Boltzmann equation in r2SCAN+rVV10 run on Cu2SiS3 in Cmc21, temperature: 300, grain: 30 finished: directionally averaged lattice thermal conductivity κL at 300 K from the r2SCAN phonon BTE = 6.49 W/m-K, lowest principal lattice thermal conductivity at 300 K from the phonon Boltzmann equation with r2SCAN force constants = 6.25 W/m-K, ratio of κL in the most conductive direction to that in the least conductive at 300 K (Boltzmann transport, r²SCAN) = 1.11, mean relative phonon linewidth at 300 K (BTE, r2SCAN) = 2.60 %, coherence fraction κC/(κP + κC) at 300 K from r2SCAN BTE calculations = 2.00 %, average lattice thermal conductivity at 300 K for a grain size of 30 nm (BTE, r2SCAN) = 1.40 W/m-K [experiment: thermal conductivity = 2.3 W/(m K) (high-temperature form, 300 K)]
Boltzmann equation in r2SCAN run on Cu2ZnSiSe2S2 in P1, temperature: 300 finished: directionally averaged lattice thermal conductivity κL at 300 K from the r2SCAN phonon BTE = 5.01 W/m-K, lowest directional κL at 300 K (r2SCAN) = 4.86 W/m-K, κL,max/κL,min (r2SCAN, 300 K) = 1.09, mean relative phonon linewidth at 300 K (r2SCAN) = 2.5 %, coherence fraction κC/(κP + κC) at 300 K from r2SCAN BTE calculations = 1.93 %
Boltzmann equation in r2SCAN run on ZnBeTe2 in I-42d, temperature: 300 finished: directionally averaged lattice thermal conductivity κL at 300 K from the r2SCAN phonon BTE = 15.87 W/m-K, lowest directional κL at 300 K (r2SCAN) = 15.05 W/m-K, κL,max/κL,min (r2SCAN, 300 K) = 1.08, mean relative phonon linewidth at 300 K (r2SCAN) = 0.5 %, coherence fraction κC/(κP + κC) at 300 K from r2SCAN BTE calculations = 0.93 %
Boltzmann equation in r2SCAN run on sodium plumbate (Na2PbO3) in C2/c, temperature: 300 finished: directionally averaged lattice thermal conductivity κL at 300 K from the r2SCAN phonon BTE = 3.40 W/m-K, lowest directional κL at 300 K (r2SCAN) = 2.79 W/m-K, ratio of κL in the most conductive direction to that in the least conductive at 300 K (Boltzmann transport, r²SCAN) = 1.49, mean relative phonon linewidth at 300 K (BTE, r2SCAN) = 3.90 %, coherence fraction κC/(κP + κC) at 300 K from r2SCAN BTE calculations = 11.05 %
Boltzmann equation in r2SCAN run on wurtz-stannite Ag2HgGeS4 in Pmn21, temperature: 300 finished: directionally averaged lattice thermal conductivity κL at 300 K from the r2SCAN phonon BTE = 0.38 W/m-K, lowest directional κL at 300 K (r2SCAN) = 0.316 W/m-K, ratio of κL in the most conductive direction to that in the least conductive at 300 K (Boltzmann transport, r²SCAN) = 1.42, mean relative phonon linewidth at 300 K (BTE, r2SCAN) = 7.77 %, coherence fraction κC/(κP + κC) at 300 K from r2SCAN BTE calculations = 38.71 %
Boltzmann equation in r2SCAN run on zircon-type ZrSiO4, temperature: 300 finished: directionally averaged lattice thermal conductivity κL at 300 K from the r2SCAN phonon BTE = 21.51 W/m-K, lowest directional κL at 300 K (r2SCAN) = 20.19 W/m-K, κL,max/κL,min (r2SCAN, 300 K) = 1.2, mean relative phonon linewidth at 300 K (r2SCAN) = 0.9 %, coherence fraction κC/(κP + κC) at 300 K from r2SCAN BTE calculations = 1.67 % [experiment: thermal conductivity = 0.05 W/(cm K) (zircon, ceramic)]
Boltzmann equation in r2SCAN run on ZnGeAsP in Cc, temperature: 300, grain: 20 finished: directionally averaged lattice thermal conductivity κL at 300 K from the r2SCAN phonon BTE = 21.92 W/m-K, lowest principal lattice thermal conductivity at 300 K from the phonon Boltzmann equation with r2SCAN force constants = 20.46 W/m-K, ratio of κL in the most conductive direction to that in the least conductive at 300 K (Boltzmann transport, r²SCAN) = 1.17, mean relative phonon linewidth at 300 K (BTE, r2SCAN) = 0.71 %, coherence fraction κC/(κP + κC) at 300 K from r2SCAN BTE calculations = 0.36 %, r2SCAN orientationally averaged lattice thermal conductivity κ_lat for 20 nm grains at 300 K = 3.73 W/m-K
Boltzmann equation in r2SCAN run on defect chalcopyrite cadmium gallium telluride, temperature: 300 finished: directionally averaged lattice thermal conductivity κL at 300 K from the r2SCAN phonon BTE = 3.56 W/m-K, lowest directional κL at 300 K (r2SCAN) = 3.36 W/m-K, ratio of κL in the most conductive direction to that in the least conductive at 300 K (Boltzmann transport, r²SCAN) = 1.18, mean relative phonon linewidth at 300 K (BTE, r2SCAN) = 1.00 %, coherence fraction κC/(κP + κC) at 300 K from r2SCAN BTE calculations = 1.10 %